Simulation summary

We ran binary-encounter-Bethe (BEB) theory on G0W0 levels//ωB97X-D3(BJ) on gaseous Rh(iPr-amd)(CO) (name: carbonyl(N,N'-diisopropylacetamidinato)rhodium) (remark: not checked against measurements) and found that its total electron-impact ionization cross section at 8 eV is 0.340 Å², its total electron-impact ionization cross section at 10 eV is 1.61 Å², its total electron-impact ionization cross section at 12 eV is 3.24 Å², its total electron-impact ionization cross section at 15 eV is 6.97 Å², its total electron-impact ionization cross section at 20 eV is 15.1 Å² and its total electron-impact ionization cross section at 30 eV is 26.7 Å².
We ran HISS on a Si dangling bond (backed by two Si and one Ge, a centre of the Pb family) with added S near the interface of SiO2 on Si0.75Ge0.25(001) coherently strained to Si (0.9 Å from interface 1 on the Si0.75Ge0.25 side) (remark: one site in one model; shallow levels aren't counted; a lower structure may be missing; the passivant also bonds to other atoms; the defect moves or rebonds away from this site) and found that its most stable defect charge state with the Fermi energy at the valence-band maximum of Si0.75Ge0.25 is 1 e and its lowest-energy charge state with the Fermi level at the Si0.75Ge0.25 CBM is -1 e.
We ran HSE06 on r²SCAN geometries on an In atom (bonded to 6 O; 3.94 Å from the defect) at interstitial H (charge -1; as H on metal; nearest metals Zn at 1.8 Å, Ga at 1.8 Å, Zn at 2.2 Å, Zn at 2.5 Å and Zn at 2.7 Å) in amorphous phase of In-Ga-Zn-O with 1:1:4 cation stoichiometry (remark: such values missed their lab check, which had only other elements; a learned potential made the glass; usually not the lowest form at this charge) and found that its ¹¹⁵In quadrupole coupling C_Q (eQV_zz/h) is -184 MHz.
We ran binary-encounter-Bethe (BEB) theory on G0W0 levels//ωB97X-D3(BJ) on gaseous Si(OMe)3(OCH2CF3) (name: trimethoxy(2,2,2-trifluoroethoxy)silane) (remark: this method missed its lab check) and found that its maximum total EI cross section is 25.3 Å².
When the reaction O-H* + (O)2BCl* → (O)3B* + HCl (later ligand exchange; following O-H* + BCl3 → O-BCl2* + HCl and then O-H* + O-BCl2* → (O)2BCl* + HCl; the grafted B is bonded to two O and one OH of the surface) on hydroxylated α-Al2O3(0001), with 15.3 bridging OH per nm² (1.37 nm² cell) is calculated with RPBE//r²SCAN+rVV10 (remark: r2SCAN+rVV10 missed its lab check on barriers), the forward activation energy is 0.17 eV, the backward barrier from the adsorbed products is 0.45 eV and the overall energy barrier including desorption (largest rise from any state to a later one) is 0.17 eV.
When S on Si's site next to Zn on Si's site in diamond cubic Si (Fd-3m) (charge +1, spin 1/2, about Cs symmetry, nucleus: Si with 4 Si at 2.36 to 2.37 Å, 3.83 Å from the atom with the most spin, mean of 2 alike) is calculated with DD-PBE0 on HSE06 geometries (remark: probably depends on the cell's size; the isotropic part lacks core polarization), the ²⁹Si a_iso is -6.73 MHz and the A_dip(²⁹Si) (A∥ = A_iso + 2A_dip) is -3.95 MHz.
We ran DFT-PBEsol on the band of the Si-O stretch of OH bonded to Hf and Si (mixed with the torsion of OH bonded to Si; 2 modes per cell) at the reacting site before the step Hf-O-H* + AlMe3 → Hf-O-AlMe2* + CH4 (earlier: HfCl4 binds at O-H and loses Cl as HCl, then H2O replaces the grafted group's Cl with OH, releasing HCl (three times)) on Q³ α-cristobalite SiO2(101) surface (4.9 SiOH nm⁻²) (lateral cell size 1.6 nm²) (remark: not checked against measurements) and found that its IR intensity per cell with the field normal to the surface is 43 km/mol.
We ran DFT-HSE06 on the Lu_Hf–C_O complex in monoclinic hafnium dioxide (charge +2, spin 1/2, on the O site with 3 Hf at a mean 2.08 Å, about C1 symmetry, nucleus: Hf with 7 O at 2.08 to 2.20 Å, 2.91 Å from the atom with the most spin) (remark: the isotropic part lacks core polarization) and found that its ¹⁷⁷Hf HFC principal value A_ii (lowest in magnitude) is 17.4 MHz, its ¹⁷⁷Hf principal hyperfine coupling constant (middle by magnitude) is 17.6 MHz and its largest-magnitude principal value of the ¹⁷⁷Hf hyperfine tensor is 23.8 MHz.
We ran transition-state theory on r²SCAN+rVV10 with PBEsol's prefactor on a single Ir adatom at a B step (with a triangular microfacet), with Co in every second site of its edge, of Ir(111) (remark: this method missed its lab check on barriers; the adatom is metastable, as it's lower once it enters or rearranges the surface; the added element's arrangement is assumed) and found that its on-terrace surface-diffusion hopping rate per path at 25 °C is 1.1e+06 s⁻¹, its on-terrace surface-diffusion hopping rate per path at 100 °C is 2.1e+07 s⁻¹, its on-terrace surface-diffusion hopping rate per path at 250 °C is 6e+08 s⁻¹ and its on-terrace surface-diffusion hopping rate per path at 400 °C is 3.9e+09 s⁻¹.
When charge-compensated Gd-doped HfO2, space group Pbcn (No. 60), 6.25% cation-site doping, 1.56% of O sites vacant (epitaxially strained to the (001) plane of the polar phase at -2% biaxial strain, in its own lowest-energy orientation, single Hf30Gd2O63 SQS) is calculated with r²SCAN+rVV10 (remark: not checked against measurements), the short lattice constant of the pseudocubic cell is 4.936 angstrom, the median of the three pseudocubic lattice parameters is 5.146 angstrom and the largest pseudocubic lattice parameter is 5.670 angstrom.
When Cr_B in cubic boron nitride (F-43m) (charge -1, spin 2, about Cs symmetry, nucleus: B with 4 N at 1.51 to 1.59 Å, 2.58 Å from the atom with the most spin, mean of 4 alike) is calculated with DD-PBE0 on HSE06 geometries, the ¹¹B isotropic HFCC is 3.09 MHz, the ¹¹B anisotropic hyperfine constant b (A∥ = a + 2b) is 1.25 MHz, the nuclear quadrupole coupling constant of ¹¹B is -0.56 MHz and the ∫(ρ↑ − ρ↓) dV over the atom's Voronoi cell is 0.020 electrons.
When F on O's site in Si2N2O (Cmc21) (net spin 1 μB at charge 0 and 0 μB at charge -1, in a metastable form at charge 0) is calculated with DD-r²SCAN (remark: one charge is never the lowest (negative U); it has rearranged away from the named sites; such values missed their lab check), the lattice relaxation energy in charge state 0, starting from the relaxed structure of charge state -1 is 2.43 eV and the lattice relaxation energy in charge state -1, starting from the relaxed structure of charge state 0 is 3.31 eV.
We ran rev-vdW-DF2 on an ordered monolayer of the thiol C11H25NS (R-SH → RS* + ½ H2, R = 11-aminoundecyl) on bare Mo(110) (3.58 molecules per nm², 1 per cell) (remark: this kind of calculation missed its lab check) and found that its molecular layer thickness, taken as the vertical distance from the uncoated surface's top atom to the layer's top atom, H not counted is 11.7 angstrom.
We ran PBEsol ΔSCF on HSE06 geometries on a Ga atom (bonded to 4 As at 2.46 Å; 2.1 Å into the GaAs from the interface) in a stack of AlAs coherently grown on (001)-oriented GaAs (remark: atoms' shifts narrowly missed their lab check; one small model of the interface) and found that its core-level shift (CLS) of Ga 2p from its mean binding energy at interior sites of the GaAs is 0.05 eV, its Ga 2p XPS shift (initial-state part, referenced to the average peak position inside the GaAs) is 0.03 eV and its total minus initial-state Ga 2p core-level shift (both relative to the mean line inside the GaAs) is 0.02 eV.
When Au_i in alpha-quartz germanium oxide (P3_121) (in the lowest-energy configuration along its migration path) is calculated with DFT-r2SCAN (remark: a rival form or path lies close; not checked against measurements), the ΔV_rel (q = +1, E_F = E_V) is 20.9 Å³ and the trace of the relaxation volume tensor for q = +1, E_F at the CBM is 27.6 Å³.
We ran DFT-r2SCAN on S at the bcc W Σ5 (310)[001] symmetric tilt GB (substituted for W where the boundary is most open, one solute atom per 0.79 nm² of grain boundary) (remark: this method missed its lab check) and found that its E_seg vs. substitutional solute in bulk W (E_seg < 0: segregation favored) is -1.73 eV.
We ran DFT-r2SCAN on an O atom (neighbours Ga at 1.83 Å (which has 5 O), Zn at 1.86 Å (4 O), Zn at 2.01 Å (4 O); 2.68 Å from the defect) at an O vacancy holding one H (charge -1; as H on metal; the missing O was bonded to 4 Zn; nearest metals Zn at 1.7 Å, Zn at 2.0 Å, Zn at 2.3 Å, Zn at 2.7 Å and Zn at 3.3 Å) in non-crystalline Ga-Zn oxide of metal composition Ga:Zn = 1:2 (remark: not checked against measurements; a learned potential made the glass; it may ionize in a larger cell; metals trap two of the electrons, and in HSE06 such forms are almost never as stable as charge +1; includes a lasting rearrangement of the glass; without the cell's charged background, about 0.2 eV higher per unit of positive charge; with the core hole its sign may differ) and found that its initial-state O 1s core-level shift (CLS) from the mean O binding energy in the defect-free film is -0.21 eV and its defect-induced initial-state shift in the O 1s binding energy of the same atom is -0.65 eV.
When vanadium replacing Ti in rutile titania (P4_2/mnm) (charge -1, spin 1, about D2h symmetry, nucleus: Ti with 6 O at 1.92 to 2.02 Å, 3.54 Å from the atom with the most spin, mean of 4 alike) is calculated with DFT-HSE06 (remark: hardly checked against measurements for such a metal), the A_iso(⁴⁷Ti) is -0.70 MHz and the A_dip(⁴⁷Ti) (A∥ = A_iso + 2A_dip) is -0.19 MHz.
When gaseous Ga(NEt2)3 (name: tris(diethylamido)gallium) is calculated with G0W0@ωB97X-D3(BJ)//ωB97X-D3(BJ) (remark: not checked against measurements), the binding energy of occupied level 14, counted from the highest, with levels of like energy grouped is 15.4 eV, the binding energy of occupied level 15, counted from the highest, with levels of like energy grouped is 15.6 eV, the binding energy of occupied level 16, counted from the highest, with levels of like energy grouped is 15.9 eV, the binding energy of occupied level 17, counted from the highest, with levels of like energy grouped is 16.4 eV, the binding energy of occupied level 18, counted from the highest, with levels of like energy grouped is 18.7 eV and the binding energy of occupied level 19, counted from the highest, with levels of like energy grouped is 19.2 eV.
When Ga_Mg in cubic ordered Mg0.75Cd0.25Te (P-43m) (ordered alloy) is calculated with r²SCAN+rVV10 (remark: this charge state isn't settled), the shortest Ga–Te bond length, q = 0 is 2.81 angstrom, the off-centre displacement of the Ga atom at charge 0 is 0.01 angstrom, the shortest Ga–Te bond length, q = -1 is 2.87 angstrom and the off-centre displacement of the Ga atom at charge -1 is 2.02 angstrom.
We ran LC-ωPBE-D3(BJ)/SMD//B3LYP-D4 on the aqueous cleavage of the Si-H bond of SiH(GeH3)2-H (a cluster model of SiGe) by water (helped by NH3) (3 further explicit waters, etchant at 1 mol/L, an alternative to the lowest path found, associative path) (remark: this method missed its lab check) and found that its effective activation Gibbs energy at 25 °C (maximum rise above the lowest preceding minimum, reactants included) is 103.7 kJ mol⁻¹.
We ran DFT-PBEsol on a lone chlorine adatom on monolayer MoTe2 (remark: not checked against measurements) and found that its adatom binding energy relative to the free atom (negative = bound) is -1.569 eV.
We ran r²SCAN molecular dynamics on the recoil ejection of SiO from the surface of Si0.5Ge0.5(100)-(2×1), with one H on each dimer atom, then modified (added O: 3.3 per nm²) (kick along the outward normal to the group SiO as a whole with ligands that it shared with its neighbours, which has 3 Si-Ge and 1 O-Si bonds to the surface and whose Si lies 3.54 Å below the highest atom, 1.22 nm² cell at 0 K, one trajectory after a recoil of 14.81 eV) and found that its increase in potential energy at t = 6.86 fs is 2.47 eV, its increase in potential energy at t = 14.94 fs is 4.15 eV, its increase in potential energy at t = 23.72 fs is 5.34 eV, its increase in potential energy at t = 34.13 fs is 7.18 eV, its increase in potential energy at t = 46.13 fs is 7.26 eV and its increase in potential energy at t = 56.53 fs is 8.63 eV.
When the reaction 1/2 Br2(g) → Br(surface) on Br/Rh(111) with 1.3 Br atoms nm⁻² adsorbed on the originally clean surface (lateral cell area of 0.75 nm²) is calculated with r²SCAN+rVV10 (remark: this method missed its lab check; its electronic state is in doubt; r2SCAN+rVV10's magnetism here may be an artefact), the integral reaction energy at this coverage, averaged from zero coverage is -2.42 eV.